According to DFT (PBE), BiSbSeTe₂ [Pm, #6] has a formation energy of -0.23 eV per atom.

According to optB88-vdW, BaHfSbBi [R3m, #160] (remark: doubtful: it includes the strain energy of another functional's geometry) has a formation energy of -0.66 eV per atom.

According to r2SCAN meta-GGA, ordered Hf₀.₅Zr₀.₅O₂ [Pc, #7] has a formation energy of -3.85 eV per atom.

According to DFT (PBEsol), YTiGe [P4/nmm, #129] has a formation energy of -0.76 eV per atom.

According to SevenNet-0+D3(BJ) (machine-learned potential), ordered SrZr₀.₅Ti₀.₅O₃ [I4/m, #87] has a formation energy of -3.31 eV per atom.

According to DFT (PBEsol), Sn3Pb3Ge6Si8 [Pm] (remark: doubtful: it includes the strain energy of another functional's geometry) has a formation energy of 0.22 eV per atom.

According to r2SCAN meta-GGA, a free-standing 2D crystal of ferric oxychloride [Pmmn, #59] (1 layer thick) (remark: not the ground state; doubtful: it includes the strain energy of another functional's geometry) has a formation energy of -1.33 eV per atom.

At the PBE+D2 level, a free-standing 2D crystal of bulk Janus 3R-MoSSe (1 layer thick) (remark: doubtful: it includes the strain energy of another functional's geometry) shows a formation energy of -0.71 eV per atom.

At the DFT (PBE) level, Li₂MgSnGe₂ [R3m, #160] shows a formation energy of -0.23 eV per atom.

According to DFT-LDA, 2H-tungsten disulphide (remark: doubtful: it includes the strain energy of another functional's geometry) has a formation energy of -1.02 eV per atom. Experimentally, WS2 (P63/mmc) has a formation enthalpy of -259.4 kJ/mol (hexagonal, 298 K).

At the r2SCAN meta-GGA level, In2Al2Ga4As5N3 [Pm] shows a formation energy of -0.32 eV per atom.

According to DFT (PBE), antifluorite Mg2Ge [Fm-3m] has a formation energy of -0.21 eV per atom. As measured, it has a formation enthalpy of -115 kJ/mol.

At the PET-OMat-S (machine-learned potential) level, PdNi₃Si₄ [P2₁/m, #11] shows a formation energy of -0.47 eV per atom.

According to DFT (PBEsol), ordered In₀.₅Ga₀.₅Sb [P3m1, #156] (remark: doubtful: it includes the strain energy of another functional's geometry) has a formation energy of -0.07 eV per atom.

At the PET-MAD-S 1.6 (machine-learned potential) level, ordered Ga₂.₅Al₀.₅N₂P [P3m1, #156] shows a formation energy of -0.49 eV per atom.

At the DFT (PBEsol) level, Ag2CuAl [I-4m2] shows a formation energy of -0.08 eV per atom.